Compound & Symmetry & Method & PBE0 band gap [eV] \\
\hline
InCs₂Cl₅ & Cmcm, #63 & PBE0 & 4.99 \\
Li2SrS2 & P-3m1 & PBE0 & 4.92 \\
HfYbO₃ & Pnma, #62 & PBE0 & 3.05 \\
MgAc₂SiO₆ & Fm-3m, #225 & PBE0 & 6.31 \\
Sn₄LiRbCs₂ & Cmcm, #63 & PBE0 & 2.03 \\
CoLi₂SiO₄ & I-4, #82 & PBE0 & 5.63 \\
SrCaSi2N4 & I-4 & PBE0 & 5.76 \\
MnLiO₂ & I4₁/a, #88 & PBE0 & 3.72 \\